Calculated properties

- SrZrIn6 intermetallic in P4/mmm: DFT-PBE formation enthalpy -0.2 eV atom⁻¹
- Pt2Pd6SiGe7 in Cm: DFT-PBE (remark: doubtful: it includes the strain energy of another functional's geometry) formation enthalpy -0.5 eV atom⁻¹
- monoclinic CuF2, (010) slab, 4.6 Å slab: DFT-PBEsol average nearest-neighbor distance ⟨dNN⟩ 1.945 Å, film thickness t from the outermost nuclear positions 4.159 Å, smallest interatomic separation 1.924 Å
- ordered Bi2Te1.5Se1.5, 2D sheet: DFT-HSE06 E_vac − E_VBM 6.1 eV
- indium gallium telluride (InGaTe5) in I-4, (100) slab, 7.9 Å slab: DFT-PBEsol surface energy per unit area 0.2 J m⁻²
- titanium germanide (Ti5Ge3) in P63/mcm: DFT (LDA) density of electronic states g(E) within roughly 0.4 eV on either side of the Fermi level 0.730 states/eV per atom
- Ta3Ge4Si2 in C222, (001) slab, 20.0 Å slab: DFT-PBEsol density of electronic states g(E) within roughly 0.2 eV on either side of the Fermi level 0.558 states/eV per atom
- NiAg intermetallic in Pm-3m, (110) slab, 8.5 Å slab: DFT-PBEsol average nearest-neighbor distance ⟨dNN⟩ 2.564 Å, film thickness t from the outermost nuclear positions 6.979 Å, smallest interatomic separation 2.556 Å
- ordered AlSb0.5As0.5 in P3m1: PET-MAD-S 1.6 (machine-learned potential) atomic volume 26 Å3/atom
- ordered Mg0.25Cd0.75O in Amm2, (010) slab, 4.3 Å slab: r2SCAN+D3(BJ) E_vac − EF 5.4 eV
- cobalt nickel silicide (CoNiSi4) in R-3m, neutral nickel self-interstitial (Ni_i), periodic cell with 24 atoms: vdW-DF-cx density of electronic states g(E) within roughly 0.4 eV on either side of the Fermi level 0.206 states/eV per atom
- Al in Fm-3m, (111) surface, 7.0 Å film: DFT-PBEsol E_vac − EF 4.0 eV; vs measured: work function = 4.3 eV (single crystal, (111) face)
- B3 ZnO, (110) slab, 9.8 Å slab: DFT-PBE conduction band minimum below the vacuum level 4.9 eV; vs measured: ZnO (P63mc): electron affinity = 4.17 eV
- Cu2Zn intermetallic in Cmcm, (001) slab, 3.7 Å slab: revPBE+D3(BJ) (remark: doubtful) density of electronic states g(E) within roughly 0.2 eV on either side of the Fermi level 0.382 states/eV per atom
- ordered Mg0.5Zn0.5O in P3m1: PBE0@PBE calculated largest gap near EF 4.220 eV, calculated energy gap between occupied and unoccupied states 4.220 eV; vs measured: Mg0.5Zn0.5O (alloy): band gap = 4.5 eV (film)
- H4SnN2F2 in C2/m, sheet, 1 layer: SevenNet-l3i5+D3(BJ) (machine-learned potential) energy of cleavage 0.5 J m⁻²
- tantalum vanadium oxide (TaVO5) in P21/m, (010) slab, 3.7 Å slab: DFT-r2SCAN average nearest-neighbor distance ⟨dNN⟩ 1.749 Å, film thickness t from the outermost nuclear positions 2.189 Å, smallest interatomic separation 1.609 Å
- WMoTe4, sheet: LAK calculated band-gap energy 1.3 eV
- α-MgCl2 in R-3m, sheet, 2 layers: r2SCAN+D3(BJ) E_vac − E_VBM 8.6 eV
- Ru2Pt intermetallic in Immm, (001) slab, 4.1 Å slab: DFT-PBE calculated band-gap energy 0.0 eV
- ordered Sc0.5In0.5N in P4/mmm: CHGNet 0.3.0 (machine-learned potential) atomic volume 12 Å3/atom
- ordered GeSe0.75S0.25 in R3m: rev-vdW-DF2 compression modulus 40 GPa
- ordered Al0.5In0.5 in P4/mmm: DFT-PBEsol density of electronic states g(E) within roughly 0.4 eV on either side of the Fermi level 0.427 states/eV per atom, ħω_p (directional average) 11.91 eV, basal-plane Drude plasma energy ħω_p 11.43 eV, bare c-axis plasma frequency ωp,c 12.80 eV, product of resistivity and electron mean free path, averaged over directions 5.689 10⁻¹⁶ Ω m², basal-plane resistivity scaling figure of merit (ρ0λ) 6.101 10⁻¹⁶ Ω m²
- ordered Mg0.5Hg0.25Zn0.25Te in R3m: DFT-PBE elastic stiffness c13 23.04 GPa, elastic stiffness c33 63.71 GPa, elastic stiffness c44 12.05 GPa
- lead tin sulfide (Pb2SnS3) in P-3m1, neutral missing sulfur atom (v_S) (next to 6 Pb), 24-atom cell, μi = μi(pure element): SevenNet-0 (machine-learned potential) E_f 1.6 eV
- thortveitite-type Cd2As2O7: DFT-PBEsol formation enthalpy -1.3 eV atom⁻¹
- PtNiZn2, (110) film, about 9 Å thick ({101} on the underlying tetragonal axes): DFT-r2SCAN density of electronic states g(E) within roughly 0.2 eV on either side of the Fermi level 0.379 states/eV per atom
- Hf2GeSiO8 in I-4, Ta substituting for Hf (site 1 of 2), 1 in 4: MACE-MPA-0 (machine-learned potential) substitution energy 2.2 eV
- Zr3CN2 in P-3m1: DFT-PBEsol compression modulus 259 GPa
- zirconium niobium nitride (ZrNb3N4) in Pm-3m: DFT-PBE (remark: doubtful: the cell and its end members may not have kept one structure) energy of mixing ΔE_mix (reference states: ZrN and NbN, both in space group Fm-3m) -0.951 meV per atom
- Al2CS in R3m, (11-20) slab, 5.2 Å slab: DFT-r2SCAN conduction band minimum below the vacuum level 4.2 eV
- ordered Mg0.5Zn0.5S0.5Se0.5 in P3m1: PET-MAD-S 1.6 (machine-learned potential) atomic volume 23 Å3/atom